## Sr3BaO8 (Pmm2)
r2SCAN results
R(589 nm): 7.195 %
refractive index at a wavelength of 589 nm: 1.733
k (589 nm): 0.000
refractive index at a wavelength of 193 nm: 1.972
k (193 nm): 0.149

## TaCaGe (P4/nmm)
BEEF-vdW results
DOS near E_F (about ±0.4 eV): 0.594 states/eV per atom

## In4ScY3(110) surface (P4/mmm), 12.9 Å film
HSE06 results
computed VBM–CBM gap: 0.0 eV

## Al2Au8Mg (P-1)
HSE06 results
DOS near E_F (about ±0.4 eV): 0.199 states/eV per atom

## Ru6ScP4 (P-6m2), neutral Ru vacancy (V_Ru) (4-fold site), 33-atom cell
r2SCAN results
average outward movement of the atoms coordinating the defect site: -0.012 angstrom
maximum host-atom displacement: 0.087 angstrom

## Ga2CuPt4La (R-3m)
PBEsol results
cell volume per atom: 17 A^3/atom

## In3Sc3Y2N8 (P-4m2), neutral antisite Y on the In sublattice (Y_In) (site 1 of 3), 32-atom cell
r2SCAN+D3(BJ)-ATM results
computed width of the largest electronic gap close to E_F: 1.161 eV
computed energy of the lowest unoccupied state relative to the highest occupied state: 1.161 eV

## Ga6InAs7 (I-4m2), neutral antisite In on the Ga sublattice (In_Ga) (site 3 of 3), 28-atom cell
HSE06 results
computed width of the largest electronic gap close to E_F: 1.142 eV
computed energy of the lowest unoccupied state relative to the highest occupied state: 1.142 eV

## chalcopyrite CdGeP2 (I-42d), Fe substituting for Cd (Fe_Cd), 1 in 8
DD-PBE0 results
computed width of the largest electronic gap close to E_F: 0.955 eV
computed energy of the lowest unoccupied state relative to the highest occupied state: 0.955 eV
net spin magnetisation per cell: 4 μB
maximum local spin moment: 3.315 μB
experiment: undoped CdGeP2 (I-42d): band gap = 1.8 eV

## CoSmSb2(100) surface (P4/nmm), 4.3 Å film
vdW-DF2 results
remark: doubtful: it includes the strain energy of another functional's geometry
surface energy per unit area: 0.4 J/m^2

## HgGeS(11-20) surface (P3m1), 7.1 Å film
r2SCAN results
average nearest-neighbour interatomic distance: 2.497 angstrom
vertical distance between the film's topmost and bottommost nuclei: 5.748 angstrom
shortest interatomic contact: 2.288 angstrom

## P2Se (P21/m), S substituting for P (S_P) (next to 3 P), 1 in 16
r2SCAN+D3(BJ) results
energy of substitution: 0.7 eV